Computed values

Calculations on zinc at the gold position in AuCoTi2Ge2 (Pmn21) (site fraction 1/4) with DFT (PBEsol) yield a ΔE_sub of 0.04 eV.